{"compound": "tetragonal CdSn₃S₄", "space_group": "P4/mmm, tetragonal", "system": "on the lattice of CdSn3Se4", "method": "r2SCAN meta-GGA", "wavenumber of the lowest-lying optical phonon at the Brillouin zone centre (negative if imaginary) [cm^-1]": -154.2}
{"compound": "B20 RuGe", "space_group": "P2₁3, cubic", "method": "r2SCAN meta-GGA", "wavenumber of the lowest-lying optical phonon at the Brillouin zone centre (negative if imaginary) [cm^-1]": 120.5}
{"compound": "In4N2PAs", "space_group": "Pm", "system": "+6.75% shear strain between [010] and [001]", "method": "DFT (PBEsol)", "wavenumber of the lowest-lying optical phonon at the Brillouin zone centre (negative if imaginary) [cm^-1]": 38.01}
{"compound": "hexagonal CsAgSe", "space_group": "P6₃/mmc, hexagonal", "method": "DFT-LDA", "wavenumber of the lowest-lying optical phonon at the Brillouin zone centre (negative if imaginary) [cm^-1]": 43.41}